We ran DFT (r2SCAN) on He interstitial at an a-type TED in SiC in #186 (4H polytype, Burgers vector 1/3⟨11-20⟩, line along [0001], glide plane (1-100), lowest core structure found, one defect per 10.1 Å of line) (remark: this method missed its lab check in Si; may not be converged with the cell's size; a better reconstructed core would probably bind less) and found that its binding energy to the dislocation (positive if they attract, charge 0) is 1.54 eV.
We ran dielectric-dependent r2SCAN hybrid on r2SCAN geometries on Be substituting for In at an undissociated screw dislocation in InP in #216 (Burgers vector 1/2⟨110⟩, line along ⟨110⟩, core structure: glide set, reconstructed with a double period, one defect per 16.7 Å of line) (remark: the same calculation in r2SCAN missed its lab check in Si) and found that its binding energy to the dislocation (positive if they attract, Fermi level at mid-gap, charge +1 at the core and -1 in the bulk) is 0.68 eV.
We ran HSE06 on r2SCAN geometries on O on Si's site at the Frank partial of interstitial type in Si in Fd-3m (Burgers vector 1/3⟨111⟩, line along ⟨110⟩, fault plane (111), core structure: 5/7 ring, with every atom fourfold, one defect per 15.4 Å of line) (remark: the same calculation in r2SCAN missed its lab check) and found that its binding energy to the dislocation (positive if they attract, charge 0) is 2.27 eV.
When Cu interstitial at an a-type TED in GaN in #186 (Burgers vector 1/3⟨11-20⟩, line along [0001], glide plane (1-100), core structure: 8 ring, one defect per 10.4 Å of line) is calculated with DFT (r2SCAN) (remark: this method missed its lab check in Si; the clean core has a lower form, which was corrected for; the core shifts or is rebuilt, so it depends on the defects' spacing), the binding energy to the dislocation (positive if they attract, charge +1) is 4.37 eV.
We ran DFT (r2SCAN) on interstitial Zn at the P core of the Lomer edge dislocation in GaP in F-43m (Burgers vector 1/2⟨110⟩, line along ⟨110⟩, glide plane (001), core structure: 5/7 ring, one defect per 15.4 Å of line) (remark: this method missed its lab check in Si; may be much too strong, as the cell's other dislocations add to the shear; the crystal between the cell's cores is strongly sheared) and found that its binding energy to the dislocation (positive if they attract, Fermi level at mid-gap, charge 0 at the core and +2 in the bulk) is 1.67 eV, its binding energy to the dislocation (positive if they attract, charge +2) is 0.12 eV and its binding energy to the dislocation (positive if they attract, charge 0) is 1.72 eV.
When Ru substituting for Zr at an ⟨a⟩-type edge dislocation on the prismatic plane in Zr in #194 (Burgers vector 1/3⟨11-20⟩, line along [0001], glide plane (1-100), one defect per 10.2 Å of line) is calculated with DFT (PBEsol) (remark: the same calculation in r2SCAN missed its lab check in other metals), the binding energy to the dislocation (positive if they attract) is 1.22 eV.
We ran DFT (r2SCAN) on Be_Al at the Al core of the 30° Shockley partial dislocation in AlSb in #216 (Burgers vector 1/6⟨112⟩, line along ⟨110⟩, glide plane (111), core structure: glide set, with its core atoms paired along the line, one defect per 17.5 Å of line) (remark: this method missed its lab check in Si; only the best place tried, as it's hardly bound or is repelled; includes the potential of a charged line, which depends on the cell) and found that its binding energy to the dislocation (positive if they attract, charge -1) is -0.11 eV.
When B interstitial at the 60° 1/2⟨110⟩ dislocation in Au in #225 (Burgers vector 1/2⟨110⟩, line along ⟨110⟩, glide plane (111), one defect per 8.7 Å of line) is calculated with DFT (PBEsol) (remark: the same calculation in r2SCAN missed its lab check in other metals), the binding energy to the dislocation (positive if they attract) is 0.48 eV.
When N_i at the mixed-type threading dislocation (b = a+c) in AlN in #186 (Burgers vector 1/3⟨11-23⟩, line along [0001], glide plane (1-100), lowest core structure found, one defect per 10.0 Å of line) is calculated with HSE06 on r2SCAN geometries (remark: the same calculation in r2SCAN missed its lab check in Si; the core shifts or is rebuilt, so it depends on the defects' spacing; may not be converged with the cell's size), the binding energy to the dislocation (positive if they attract, charge -1) is 4.73 eV, the binding energy to the dislocation (positive if they attract, charge +1) is 3.62 eV, the binding energy to the dislocation (positive if they attract, charge 0) is 4.07 eV and the binding energy to the dislocation (positive if they attract, charge -3) is 6.91 eV.
When Mg_Al at the Al core of the 90° Shockley partial dislocation in AlAs in #216 (Burgers vector 1/6⟨112⟩, line along ⟨110⟩, glide plane (111), core structure: glide set, with the double-period reconstruction, one defect per 16.1 Å of line) is calculated with dielectric-dependent r2SCAN hybrid on r2SCAN geometries (remark: the same calculation in r2SCAN missed its lab check in Si; includes the potential of a charged line, which depends on the cell), the binding energy to the dislocation (positive if they attract, Fermi level at mid-gap, charge +1 at the core and -1 in the bulk) is 0.74 eV.
When P_Sb at the Ga core of the 90° Shockley partial dislocation in GaSb in #216 (Burgers vector 1/6⟨112⟩, line along ⟨110⟩, glide plane (111), core structure: glide set, with the double-period reconstruction, one defect per 17.3 Å of line) is calculated with DFT (r2SCAN) (remark: this method missed its lab check in Si), the binding energy to the dislocation (positive if they attract, charge 0) is 0.26 eV.
When V_As at the As core of the perfect 60° dislocation in GaAs in #216 (Burgers vector 1/2⟨110⟩, line along ⟨110⟩, glide plane (111), core structure: glide set, with a 5/7 ring and a single period, one defect per 16.0 Å of line) is calculated with DFT (r2SCAN) (remark: this method missed its lab check in Si; includes the potential of a charged line, which depends on the cell), the binding energy to the dislocation (positive if they attract, Fermi level 0.16 eV above the valence band) is 2.37 eV and the binding energy to the dislocation (positive if they attract, Fermi level 0.72 eV above the valence band) is 2.80 eV.